Computed values

Formula	Symmetry	System	Method	Remark	Energy of formation [eV]
monoclinic CdHg₂Zn₂Te₅	Cm, #8	neutral V_Te (site 4 of 5), 30 atoms per supercell, pure elements as reference	LDA	doubtful: it includes the strain energy of another functional's geometry	2.0
InGaAlN3	P3m1	neutral Al vacancy, 24-atom cell, from the pure elements	LDA	doubtful: it includes the strain energy of another functional's geometry	9.0